Simulation summary

Crystal	Space group	Method	Result
calcium gluconate	C2	r²SCAN+rVV10 and r²SCAN	maximum longitudinal piezoelectric stress coefficient 0.16 C m⁻²; maximum longitudinal piezoelectric strain coefficient 6.5 pC/N; largest longitudinal piezoelectric voltage constant 179 mV m/N; highest electromechanical coupling constant K² (thickness mode) 1.6 %; maximum TSM electromechanical coupling k² 2.6 %; maximum e31,f of a clamped film 0.12 C m⁻²
In2Se2S	I41md	r²SCAN+rVV10 and r²SCAN	maximum longitudinal piezoelectric stress coefficient 0.16 C m⁻²; maximum longitudinal piezoelectric strain coefficient 5.3 pC/N; maximum shear piezoelectric charge constant 12.2 pC/N; magnitude of the hydrostatic piezoelectric coefficient dh 2.4 pC/N; largest longitudinal piezoelectric voltage constant 73.1 mV m/N; highest electromechanical coupling constant K² (thickness mode) 1.1 %
ordered Mg0.5Zn0.5Se	I-42d	r²SCAN+rVV10 and r²SCAN	maximum longitudinal piezoelectric stress coefficient 0.18 C m⁻²; maximum longitudinal piezoelectric strain coefficient 2.9 pC/N; maximum shear piezoelectric charge constant 5.8 pC/N; magnitude of the hydrostatic piezoelectric coefficient dh 0.0 pC/N; largest longitudinal piezoelectric voltage constant 41.8 mV m/N; highest electromechanical coupling constant K² (thickness mode) 0.5 %
Mg3Al2Se6	R3	r²SCAN+rVV10 and r²SCAN	maximum longitudinal piezoelectric stress coefficient 0.21 C m⁻²; maximum longitudinal piezoelectric strain coefficient 5.9 pC/N; maximum shear piezoelectric charge constant 11.1 pC/N; magnitude of the hydrostatic piezoelectric coefficient dh 2.4 pC/N; largest longitudinal piezoelectric voltage constant 89.5 mV m/N; highest electromechanical coupling constant K² (thickness mode) 1.1 %
potassium hexafluorouranate(IV)	P-62m	r²SCAN+U and HSE06	maximum longitudinal piezoelectric stress coefficient 0.26 C m⁻²; maximum longitudinal piezoelectric strain coefficient 6.5 pC/N; maximum shear piezoelectric charge constant 13.0 pC/N; largest longitudinal piezoelectric voltage constant 120 mV m/N; highest electromechanical coupling constant K² (thickness mode) 1.7 %; maximum TSM electromechanical coupling k² 6.3 %
Fe3Mg4Ca4H22	P-43m	DFT-r2SCAN	maximum longitudinal piezoelectric stress coefficient 0.22 C m⁻²; maximum longitudinal piezoelectric strain coefficient 2.2 pC/N; maximum shear piezoelectric charge constant 3.8 pC/N; magnitude of the hydrostatic piezoelectric coefficient dh 0.0 pC/N; largest longitudinal piezoelectric voltage constant 17.0 mV m/N; highest electromechanical coupling constant K² (thickness mode) 0.3 %
15R-ZnS	R3m	DFT-r2SCAN	maximum longitudinal piezoelectric stress coefficient 0.17 C m⁻²; maximum longitudinal piezoelectric strain coefficient 1.8 pC/N; maximum shear piezoelectric charge constant 3.4 pC/N; magnitude of the hydrostatic piezoelectric coefficient dh 0.5 pC/N; largest longitudinal piezoelectric voltage constant 23.3 mV m/N; highest electromechanical coupling constant K² (thickness mode) 0.2 %
Ca4P6N12S	I-43m	DFT-r2SCAN	maximum longitudinal piezoelectric stress coefficient 1.21 C m⁻²; maximum longitudinal piezoelectric strain coefficient 9.3 pC/N; maximum shear piezoelectric charge constant 16.1 pC/N; magnitude of the hydrostatic piezoelectric coefficient dh 0.0 pC/N; largest longitudinal piezoelectric voltage constant 82.1 mV m/N; highest electromechanical coupling constant K² (thickness mode) 6.1 %
Pt2ZrMgSb2	I-42d	DFT-r2SCAN	maximum longitudinal piezoelectric stress coefficient 0.26 C m⁻²; maximum longitudinal piezoelectric strain coefficient 2.0 pC/N; maximum shear piezoelectric charge constant 4.7 pC/N; magnitude of the hydrostatic piezoelectric coefficient dh 0.0 pC/N; largest longitudinal piezoelectric voltage constant 9.9 mV m/N; highest electromechanical coupling constant K² (thickness mode) 0.2 %
Ga4HgAs4Se	R3m	r²SCAN+rVV10 and r²SCAN	maximum longitudinal piezoelectric stress coefficient 0.24 C m⁻²; maximum longitudinal piezoelectric strain coefficient 2.5 pC/N; maximum shear piezoelectric charge constant 5.4 pC/N; magnitude of the hydrostatic piezoelectric coefficient dh 0.9 pC/N; largest longitudinal piezoelectric voltage constant 18.3 mV m/N; highest electromechanical coupling constant K² (thickness mode) 0.3 %
half-Heusler SnAuY	-	DFT-r2SCAN	maximum longitudinal piezoelectric stress coefficient 0.45 C m⁻²; maximum longitudinal piezoelectric strain coefficient 4.6 pC/N; maximum shear piezoelectric charge constant 7.9 pC/N; magnitude of the hydrostatic piezoelectric coefficient dh 0.0 pC/N; largest longitudinal piezoelectric voltage constant 24.8 mV m/N; highest electromechanical coupling constant K² (thickness mode) 0.7 %
MgCdS2	P3m1	DFT-r2SCAN	maximum longitudinal piezoelectric stress coefficient 0.49 C m⁻²; maximum longitudinal piezoelectric strain coefficient 9.7 pC/N; maximum shear piezoelectric charge constant 14.4 pC/N; magnitude of the hydrostatic piezoelectric coefficient dh 0.0 pC/N; largest longitudinal piezoelectric voltage constant 129 mV m/N; highest electromechanical coupling constant K² (thickness mode) 3.6 %